(CH3)2NNH2* → CH3N(CH2)NH2* + H* on Ru(0001) precovered with 5.9 Cl/nm², A = 1.02 nm² by optB88-vdW//rev-vdW-DF2 (remark: the same calculation in rev-vdW-DF2 missed its lab check on clean surfaces' barriers) => energy barrier for the surface reaction from the adsorbed initial state 0.57 eV, change in transition-state energy from the clean surface, with both energies relative to the gas 0.16 eV
clean α-Al<sub>2</sub>O<sub>3</sub>(0001), Co atom (in C11H10Co2O5; bonded to 4 C and Co, and to O of the surface) of the adsorbed product of the step CCTBA → CO* + C11H10Co2O5* (CCTBA dissociates at its Co-C bond), surface coverage 0.73 nm⁻² by r2SCAN on r2SCAN+rVV10 geometries (remark: the product may have lower forms) => Bader charge on Co in the ground state 0.72 e, Bader charge on core-ionised Co, counting the hole's positive charge 0.56 e, adsorbate's uptake of Bader electrons in response to core ionisation (overstates the charge transfer) 0.19
a perfect crystal of fcc Cu, pulled normal to (55-1) at 0 K with the lateral lattice held and no shear, in its smallest cell, which allows no slip, tension positive by r2SCAN => σ<sub>nn</sub>(ε = 18%) 20.6 GPa, σ<sub>nn</sub>(ε = 21%) 21.4 GPa, σ<sub>nn</sub>(ε = 24%) 21.9 GPa, σ<sub>nn</sub>(ε = 27%) 22.0 GPa, σ<sub>nn</sub>(ε = 27.75%) 22.0 GPa, σ<sub>nn</sub>(ε = 28.5%) 22.0 GPa
HNMe2 adsorbed on bare rutile GeO2(110), coverage 0.93 per nm², intact by HSE06-D3//r2SCAN+rVV10 (remark: depends on the slab's thickness) => adsorption energy, defined as E(adsorbate/surface) − E(surface) − E(free adsorbate) -2.30 eV
the reaction MoOCl4* → MoCl4* + O* on Si-terminated tetragonal MoSi2(112) precovered with 6.5 CH3 per nm², 1.24 nm² cell by harmonic transition-state theory on RPBE//rev-vdW-DF2 (remark: the layer has a lower arrangement that the search missed; the saddle has no imaginary mode on a rigid slab; the surface itself rearranges; the layer rearranges into a higher form than its reference, and a lower one may exist; may include a further rebuilding of the surface; any barrier to entering the layer is left out; may be too fast, as any rise to the separated fragments isn't counted) => log10 of the unblocked reaction probability per gas-surface encounter at 300 °C (no blocking by the layer) -27.6
WF6 adsorbed on TiN(111), with a full layer of F in the places of the next N, coverage 1.08 per nm², intact by r2SCAN+rVV10 (remark: an idealized termination) => shortest adsorbate-surface W(ads)···F(surf) contact (non-bonded) 3.43 Å, largest Δr(W–F) upon adsorption 0.020 Å
ferroelectric orthorhombic (Pca2_1) HfO<sub>2</sub>(001) sandwiched between short-circuited Si-terminated WSi<sub>2</sub>(001) electrodes, 8 cation planes thick, tetragonal WSi2 strained to fit the film, abrupt single-domain model, polarization counted from cubic fluorite, polarized from bottom to top, with one O moved from the film's outermost layer into the electrode at the bottom interface, one per 52 Å², neutral cell by PBEsol with a finer k-mesh on r2SCAN+rVV10 geometries (remark: the same calculation in r2SCAN+rVV10 missed its lab check) => net energy of relocating that O atom into the electrode 3.60 eV
monoclinic hafnium(IV) oxide, In replacing Hf complexed with Al replacing Hf, charge -1, spin 1/2, about C1 symmetry, nucleus: In with 6 O at 2.09 to 2.37 Å, part of the defect, 2.66 Å from the atom with the most spin by PBEsol on HSE06 geometries (remark: this charge is never the stable one) => e²Qq/h of ¹¹⁵In 270 MHz, atomic spin population (Voronoi partitioning) 0.007 electrons
a bilayer of PtSSe (S-Pt-Se from the bottom) on PtS2 in AbC BaC stacking, sites lettered from the bottom, anions in capitals, strained to a common lattice by HSE06 on r2SCAN+rVV10 geometries (remark: not checked against measurements) => theoretical electronic band gap 1.66 eV
cobalt disilicide (CoSi<sub>2</sub>) (Fm-3m), brittle cleavage along a (111) sheet of W solutes occupying Co lattice sites, fluorite-type structure, 2.05 W per nm² (1 per 4 primitive surface cells), charge-neutral cell, cleaved between atomic planes 1.53 Å apart, Si-terminated on both sides by r2SCAN => unrelaxed W<sub>sep</sub> at large separation 3.369 J m-2
gaseous NiH(iPr-amd)⁺, quartet, cation of: (N,N'-diisopropylacetamidinato)hydridonickel by ωB97X-D3(BJ) (remark: a ground state's spin is unsure) => Hirshfeld charge q(Ni) 0.38 e, q<sub>Hirshfeld</sub>(terminal H on central Ni) -0.09 e, Hirshfeld charge on the iPr-amd (N,N'-diisopropylacetamidinato) ligand 0.71 e, unpaired spin population on nickel from Hirshfeld analysis 1.73, Hirshfeld spin population on the terminal H atom bonded to the central Ni 0.15, Hirshfeld spin population on the N,N'-diisopropylacetamidinato ligand 1.12
gaseous GeMe2(NH2), name: amidodimethylgermanium by binary-encounter-Bethe (BEB) theory on G0W0 levels//ωB97X-D3(BJ) (remark: not checked against measurements) => electron ionization (EI) cross-section peak energy 67 eV
Al-terminated Ni<sub>2</sub>Al<sub>3</sub>(10-11) with an adlayer of CH<sub>2</sub>CHCH<sub>2</sub>, surface cell area 1.21 nm² by rev-vdW-DF2 => work function at an adsorbate density of 3.3 nm⁻² 3.91 eV, q<sub>Bader</sub> per adsorbate (average, 3.3 nm⁻²) -1.41 e, work function at an adsorbate density of 4.1 nm⁻² 4.02 eV, q<sub>Bader</sub> per adsorbate (average, 4.1 nm⁻²) -1.49 e, work function at an adsorbate density of 5.0 nm⁻² 4.31 eV, q<sub>Bader</sub> per adsorbate (average, 5.0 nm⁻²) -1.14 e
SiC (F-43m), Ti on Si's site at the Si core of the Lomer edge dislocation, Burgers vector 1/2⟨110⟩, line along ⟨110⟩, glide plane (001), core structure: 5/7 ring, one defect per 12.3 Å of line by HSE06 on r2SCAN geometries (remark: the same calculation in r2SCAN missed its lab check in Si; the crystal between the cell's cores is strongly sheared) => dislocation binding energy for a Fermi level 0.34 eV above the valence band maximum, positive if attractive 1.27 eV, dislocation binding energy for a Fermi level 2.18 eV above the valence band maximum, positive if attractive 1.27 eV
amorphous In-Zn-O with In:Zn = 5:1, O atom (neighbours In at 2.10 Å (which has 6 O), In at 2.19 Å (5 O), In at 2.21 Å (5 O), In at 2.27 Å (6 O)), undefected host, quenched structure no. 7, broadening width 1 eV, energies corrected to reproduce the experimental peak in ZnO by r2SCAN with half a core hole (remark: such values missed their lab check; a learned potential made the glass) => O K-edge absorption onset at a cross section of 0.25 Mb 531.23 eV, normalized first moment of the O K-edge XAS spectrum over 528–548 eV 538.69 eV, location of the 1st of 4 maxima in the O K-edge absorption cross-section 533.1 eV, hν at the 2nd of 4 O K-edge absorption maxima 535.6 eV, position of the 3rd of 4 oxygen K-edge X-ray absorption peaks 539.9 eV, X-ray absorption peak energy E<sub>p</sub> (O K edge, 4th of 4 peaks) 543.2 eV
wurtzite aluminium nitride, vacant Al site complexed with Si replacing Al, charge -1, spin 1/2, about C1 symmetry, nucleus: N with 4 Al at 1.88 to 1.90 Å, 2.9 Å from the atom with the most spin by HSE06 => isotropic part of the nitrogen-14 hyperfine tensor 3.98 MHz, ¹⁴N dipolar HFCC A<sub>dip</sub> (A∥ = A<sub>iso</sub> + 2A_dip) 1.87 MHz, quadrupolar coupling constant C<sub>Q</sub> for nitrogen-14 -0.07 MHz, atomic spin population (Voronoi partitioning) 0.031 electrons, s-orbital spin population in the atom's PAW sphere 0.002 electrons, site-projected net spin of p character (PAW sphere) 0.023 electrons
B1 magnesium monoxide, Bi replacing Mg, 1E20 defects/cc, defect charge +3, free-carrier scattering off by PBEsol (partly with r2SCAN force constants) + T-matrix and Boltzmann transport (remark: the same calculation in r2SCAN missed its lab check on dopants that give free carriers; the defect's scattering is probably a little low) => decrease in the lattice contribution to the thermal conductivity at 300 K 41 %, defect-induced thermal resistivity at 300 K 13 m K/kW
gaseous S(OH)(OiPr), name: hydroxo(isopropoxo)sulfur by binary-encounter-Bethe (BEB) theory on G0W0 levels//ωB97X-D3(BJ) (remark: this method missed its lab check) => peak value of the total electron ionisation cross-section Q<sub>ion</sub> 15.8 Å²
clean Co(0001), surface Co atom (bonded to 9 Co, and to F of the adsorbate; 0.2 Å above the adsorbate-free surface's top heavy atom; one of 2 alike) beside intact adsorbed HfF4, surface coverage 1.19 nm⁻² by RPBE ΔSCF on r2SCAN+rVV10 geometries (remark: its lab check passed, but had no case like this; its calibration, in a metal, may not carry over; about the mean of a spin-split line) => BE(Co 2p3/2) relative to the Fermi edge with single-line experimental calibration 778.16 eV
α-cristobalite SiO2(101) with 4.9 single silanols per nm², etch step (*O)2SiF2 + HCl(g) + NH3(g) → (*O)SiClF2 + *OH + NH3(g) (HCl breaking the Si-O back bond, with NH3 as the proton's relay; once the site has reacted with 1 HF), 1.63 nm² cell by transition-state theory on r2SCAN+rVV10 (remark: this method missed its lab check on barriers; a higher saddle may lie on the way; a proton is already shared or passed in the adsorbed state; the products lie above the transition state; the saddle covers only a later part of the step) => log10 of the rate constant in s⁻¹ for reaction from the adsorbed state at 25 °C -10.2, log10 of the rate constant in s⁻¹ for reaction from the adsorbed state at 250 °C -0.5, log10 of the rate constant in s⁻¹ for reaction from the adsorbed state at 600 °C 4.8
palladium (Pd) (Fm-3m), iridium replacing palladium at the pure edge (1/2)⟨110⟩ dislocation, slip vector 1/2⟨110⟩ on (111), line sense along ⟨112⟩, one defect per 9.5 Å of dislocation length by PBEsol => bulk value of the shortest Ir bond length 2.72 Å, Lowdin charge of Ir, bulk 0.18 e
InAlP2 (P-4m2), Ge on P's site by G0W0@r2SCAN + r2SCAN relaxation energies (remark: not converged with the cell's size; not checked against measurements) => donor level (0/+) above E<sub>v</sub> 0.36 eV, acceptor level (−/0) above E<sub>v</sub> 0.79 eV
ZnTe (F-43m), in shear on (111) along [11-2], other stresses relaxed by r2SCAN => energy increase ΔE relative to the unsheared crystal at 21% shear strain 61.4 meV per atom, energy increase ΔE relative to the unsheared crystal at 24.5% shear strain 80.0 meV per atom, energy increase ΔE relative to the unsheared crystal at 28% shear strain 99.8 meV per atom, energy increase ΔE relative to the unsheared crystal at 31.5% shear strain 120.8 meV per atom, energy increase ΔE relative to the unsheared crystal at 35% shear strain 142.6 meV per atom, energy increase ΔE relative to the unsheared crystal at 38.5% shear strain 165.3 meV per atom
cubic diamond (carbon), Cd at a substitutional site, charge +1, spin 3/2, about Td symmetry, nucleus: Cd with 12 C at 1.92 to 2.58 Å, part of the defect, 1.92 Å from the atom with the most spin by r2SCAN on HSE06 geometries => atomic spin population (Voronoi partitioning) 0.289 electrons